First-principles data

We ran r²SCAN on Li2YScO4 [P4122] and found that its density is 3.87 g/cm³, its energy above competing phases is 33 meV/atom and its cohesive energy is 6.01 eV/atom.
When MgAu₂Sn₃Bi₃ [R3m] is calculated with r²SCAN, the energy above competing phases is 73 meV/atom and the states at Fermi level is 0.30 per eV per atom.
When Tl₃InBr₆ [P2₁/c] is calculated with HSE, the calculated band gap is 2.93 eV.
When KAuTl2 [P63/mmc] (no spin) is calculated with r²SCAN, the volume is 30.1 Å³/atom.
When Mn₄P₂Se [I-4m2] is calculated with r2SCAN linear response, the Curie-Weiss temperature by linear response is -2307 K.
When LiFeS2 [R3] is calculated with r²SCAN, the volume is 24.1 Å³/atom.
When K₂NaAlH₅ [C2/m] is calculated with HSE, the calculated band gap is 0.45 eV.
When ordered Ba₀.₅Sr₀.₅MgGe [Pmn2₁] is calculated with GGA-PBE, the density is 4.20 g/cm³, the energy above competing phases is 30 meV/atom, the cohesive energy is 2.84 eV/atom and the states at Fermi level is 0.015 per eV per atom.
When V₅B₄S₄ [C2/m] is calculated with GGA-PBE, the density is 4.72 g/cm³, the energy above competing phases is 44 meV/atom, the cohesive energy is 5.79 eV/atom and the states at Fermi level is 0.41 per eV per atom.
We ran r2SCAN+rVV10 on AgGaP₂S₆ [P-31c] and found that its density is 3.50 g/cm³, its energy above competing phases is 19 meV/atom and its cohesive energy is 3.57 eV/atom.
We ran GGA-PBE on SrPtAl₂Si [I4mm] and found that its formation energy is -0.77 eV/atom.
We ran r2SCAN+rVV10 on tungsten(III) chloride (WCl₃) [R-3] and found that its largest atomic moment is 1.47 μB, its magnetisation is 0.00 T and its lead of parallel spins over the best other order is -206 meV per magnetic atom.
When PdRuF7 [P21] is calculated with r2SCAN+rVV10, the density is 4.59 g/cm³ and the cohesive energy is 3.67 eV/atom.
We ran r2SCAN+U on SmMoO₄ [C2/c] and found that its volume is 12.4 Å³/atom.
When Ba₂IrTaS₆ [P-3m1] (element: Ba) is calculated with PBEsol, harmonic, the lowest optical phonon at Γ (negative if imaginary) by PBEsol is 43 cm⁻¹, the highest phonon at Γ without the LO shift by PBEsol is 392 cm⁻¹, the lowest phonon among the waves that double the cell (negative if imaginary) by PBEsol is -42 cm⁻¹, the most imaginary phonon (negative, or 0 if there is none) by PBEsol is -42 cm⁻¹ and the top of the phonon spectrum by PBEsol is 392 cm⁻¹.
We ran GGA-PBE on lead(II) sulfide (PbS) [P6₃/m] and found that its net magnetic moment is 0.00 μB/atom.
We ran r²SCAN on ScNbIn₂ [P4/mmm] and found that its density is 7.40 g/cm³, its cohesive energy is 4.11 eV/atom and its states at Fermi level is 0.349 per eV per atom.
When ordered MnCoGe₀.₅Si₀.₅ [Pmc2₁] is calculated with r²SCAN, the calculated band gap is 0.00 eV.
When ordered Rb₀.₅Na₀.₅FeO₂ [Pc] is calculated with GGA-PBE, the net magnetic moment is 0.00 μB/atom.
We ran r2SCAN+U on Mn₄Pd₉O₂₆ [P2/m] (remark: the magnetic order is undecided) and found that its largest atomic moment is 2.75 μB and its magnetisation is 0.31 T.
When Sr2EuSnS4 [P4/mmm] is calculated with HSE, the calculated band gap is 0.93 eV.
We ran r²SCAN on Mn₂OsO₆ [C2] and found that its calculated least direct gap is 0.41 eV.
When PbICl [P4/nmm] is calculated with r2SCAN+rVV10, the formation energy is -1.09 eV/atom.
When KMn₂InTe₄ [I-42m] is calculated with r2SCAN+rVV10, the volume is 34.2 Å³/atom.
We ran r2SCAN+rVV10 on CuFeVO5 [C2/c] and found that its net magnetic moment is 0.00 μB/atom.
When orthorhombic zirconium(IV) nitride is calculated with r²SCAN, the calculated least direct gap is 1.46 eV. Measurements on Zr3N4 (cubic (c-Zr3N4), I-43d) find a band gap of 1.6 eV.
When copper iodide (CuI) [C2/m] is calculated with HSE, the calculated band gap is 0.40 eV. Experiment gives CuI (F-43m) a band gap of 3.0 eV (approximate).
When Ca₇Tl₃N₂ [Cmmm] is calculated with GGA-PBE, the density is 5.08 g/cm³, the energy above competing phases is 5 meV/atom, the cohesive energy is 3.12 eV/atom and the states at Fermi level is 0.48 per eV per atom.
When RbYbLuF₆ [I4mm] is calculated with r²SCAN, the volume is 15.6 Å³/atom.
When NaLi₃TeO₅ [P-1] is calculated with DD-r2SCANH with spin-orbit coupling, the excess of the least direct gap over the band gap by DD-r2SCANH is 0.15 eV.
We ran r2SCAN+rVV10 on ordered Rb₀.₅K₀.₅GeCl₃ [Pc] and found that its net magnetic moment is 0.00 μB/atom.
When NaMoSi₂O₆ [I4/m] is calculated with r²SCAN, the density is 3.37 g/cm³, the energy above competing phases is 39 meV/atom and the cohesive energy is 5.88 eV/atom.